Computed values

## MgZnO2 in R3m, -2.25% biaxial strain in the (10-10) plane, other dimensions held
DFT-r2SCAN results
CBM effective mass: 0.28 m0

## ZrGeSi2O8 in R3m
MACE-MPA-0 (machine-learned potential) results
lowest zone-center optical phonon frequency (negative if imaginary): -134.9 1/cm

## Na3CuCl4 in P-43m
PW91 results
computed electronic band gap: 2.00 eV

## Sn3GeSi2N8 in Pm, +2% biaxial (001) strain at constant perpendicular cell length
DFT-PBE results
strain energy: 10.23 meV per atom
average in-plane stress (σxx + σyy)/2 (tensile > 0): 5.922 GPa

## W2IrCu in Pmm2
DFT-PBE results
D_calc: 17.63 g cm⁻³
avg. NN distance rNN: 2.717 Å
a: 2.750 Å
b lattice parameter: 4.422 Å
c: 4.828 Å
average distance from the Cu site to its 12 nearest neighbors: 2.741 Å

## SnSTe in P3m1
DFT (LDA) results
density of electronic states g(E) within roughly 0.2 eV on either side of the Fermi level: 0.320 states/eV per atom

## 3R-TaS2
SCAN results
density of electronic states g(E) within roughly 0.2 eV on either side of the Fermi level: 0.711 states/eV per atom
⟨vF⟩: 2.832 10⁵ m/s

## LiCu2 in P6/mmm
DFT-PBEsol results
remark: doubtful
⟨vF⟩: 9.105 10⁵ m/s

## tetradymite-type Sb2SeTe2 in R-3m, +2.25% [11-20] uniaxial strain
PBE+D4 results
lowest zone-center optical phonon frequency (negative if imaginary): 51.14 1/cm

## CsRbSr2Cl6 in Amm2
BLYP results
computed minimum vertical band gap: 5.336 eV

## TlBiSe2 in R-3m
DFT-r2SCAN results
volume: 30.2 Å³/atom

## GeBi3SbTe7 in P3m1
DFT (LDA) results
direction-averaged hole mass mh (harmonic mean): 0.075 m0

## CuI in P3m1, +2% (0001) biaxial strain
r2SCAN+D3(BJ) results
εzz (z normal to the (0001) plane): -1.113 %

## Zn3TlPAs2 in P-6m2, -1% (0001) biaxial strain
DFT-r2SCAN results
density of electronic states g(E) within roughly 0.2 eV on either side of the Fermi level: 0.373 states/eV per atom
strain energy: 2.002 meV per atom
average in-plane stress (σxx + σyy)/2 (tensile > 0): -1.500 GPa

## Mn3Sn in P63/mmc, treated as non-magnetic
RPBE results
density of electronic states g(E) within roughly 0.2 eV on either side of the Fermi level: 2.442 states/eV per atom

## D022 VAl3 in I4/mmm
DFT-PBE results
B0: 121 GPa

## MgSnZn2O4 in C2/m, at 12 GPa
DFT-PBE results
volume: 11.0 Å³/atom

## WMo3Se8 in Imm2, +1.6% biaxial strain in the (010) plane, other dimensions held
GFN1-xTB (tight binding) results
remark: doubtful
direction-averaged hole mass mh (harmonic mean): 1.692 m0

## calcite-type ScBO3, [0001]–[1-100] shear strain: +2.4%
DFT-PBEsol results
remark: doubtful: differences from other cells or methods may come from unequal k-meshes, smearings or other settings
static dielectric constant: 14.5

## Hf4CN2 in Cmme, -0.8% biaxial strain in the (001) plane
DFT-PBEsol results
volume: 13.1 Å³/atom

## GaAl2BAs4 in Cm, under 1 GPa
PET-MAD-S 1.6 (machine-learned potential) results
volume: 20.5 Å³/atom

## antiperovskite Ti3InC
DFT-PBEsol results
E_f: -0.63 eV per atom

## beta-Si3N4, -1.5% strain along the [0001] axis, no transverse cell relaxation
GFN1-xTB (tight binding) results
CBM effective mass: 1.22 m0
observed: Si3N4 (amorphous): electron mass = 0.5 m_e (film, approximate value)

## GaAl6As6Sb in R3m, -1.5% (0001) biaxial strain
DFT-PBE results
a: 4.045 Å
c: 70.92 Å
D_calc: 3.981 g cm⁻³
avg. NN distance rNN: 2.486 Å
minimum first-shell distance around Al: 2.477 Å
first-shell Al bond distance (max.): 2.579 Å

## Ge3S2Te in P-3m1
DFT (LDA) results
E_f: -0.22 eV per atom

## W4SeS7 in Cm
PET-OMat-S+D3(BJ) (machine-learned potential) results
volume: 17.9 Å³/atom

## Ni3Al4 in C2/m, -0.5% [010] uniaxial strain
SevenNet-l3i5 (machine-learned potential) results
volume: 14.1 Å³/atom

## super-Cmcm InSb, +1.6% [001] uniaxial strain
LAK results
density of electronic states g(E) within roughly 0.4 eV on either side of the Fermi level: 0.312 states/eV per atom

## Mg4Zn4S5Se3 in R3m, -3% biaxial strain in the (0001) plane, other dimensions held
DFT-PBEsol results
CBM effective mass: 0.19 m0

## Ru3Ir5 in Amm2
DFT-r2SCAN results
volume: 14.0 Å³/atom

## TaMo7 in C2/m, under 16 GPa
EAM (force field) results
volume: 15.0 Å³/atom

## CaLa2ZrO6 in P21/c
DFT-PBE results
E_f: -3.33 eV per atom